Computed values

r2SCAN+rVV10 gives Ag$_{2}$HgGeSe$_{3}$S (Cm, #8) a m$_{e}$* along b of 0.082 m_e, a conduction-band effective mass 16° off the bc-plane normal of 0.12 m_e and an effective mass of electrons at an angle of 16° to the crystallographic c axis of 0.17 m_e. r2SCAN gives ScFe$_{2}$ (Fd$\bar{3}$m, #227) a wavelength of the dip in reflectivity of 390 nm and a R$_{min}$ at the reflectivity dip of 45 %. r2SCAN gives Ga$_{6}$Al (P4/nbm, #125) an absorptive part of the interband relative permittivity at 3 eV of 9.8 and an absorptive part of the interband relative permittivity at 5 eV of 2.3. r2SCAN gives ScZnGa$_{5}$ (P4/mmm, #123) a free-carrier plasma frequency of 6.40 eV, an RMS Fermi velocity of 9.52 ×10⁵ m/s, a bulk resistivity × electron mean free path of 12.4 ×10⁻¹⁶ Ω m², a min. plasma freq. of 6.24 eV, a maximum plasma frequency of 6.48 eV and a ρλ along the most favorable axis of 11.9 ×10⁻¹⁶ Ω m².